According to HSE06, In_{Zn}-Hᵢ in wurtzite OZn (μ_tot(q = +1) = 1 μB, μ_tot(q = 0) = 0 μB, q = 0 in a metastable atomic configuration) (remark: one charge is never the lowest (negative U); the pair isn't bound at some charges; such barriers missed their lab check, and real ones can be far lower) has a height of the crossing point above the initial-state minimum in the configuration coordinate diagram, electron capture at q = +1 of 0.06 eV, a Marcus electron-capture barrier, q = +1 of 0.07 eV, a classical barrier for hole capture at charge state 0 (configuration-coordinate diagram) of 0.89 eV and a Marcus activation energy for hole capture by the defect in charge state 0 of 1.29 eV.
According to HISS, Mg on Hf's site next to a vacancy of O in monoclinic HfO2 in P21/c (on the O site with 3 Hf neighbours at a mean 2.08 Å, net spin 0 μB at charge +2 and 1 μB at charge +1) (remark: one charge is never the lowest (negative U); the carrier changes its orbital on the way; one vibration describes it poorly; from an extrapolated curve; such barriers missed their lab check, and real ones can be far lower) has a height of the crossing point above the initial-state minimum in the configuration coordinate diagram, electron capture at q = +2 of 0.00 eV and a Marcus electron-capture barrier, q = +2 of 0.05 eV.